Computed values

Formula, System, Functional, Remark, "pre-reaction adsorption energy, negative when bound [eV]", Reaction energy from separated reactants to product [eV]
"H/Si(110) surface, H-covered everywhere but the reaction site", "reaction GeH4(g) → GeH3* + H* (dissociative adsorption) at two bonded surface atoms (bare Si and bare Si), 1.25 nm² surface cell", r2SCAN+rVV10, not checked against measurements, -0.39, -2.50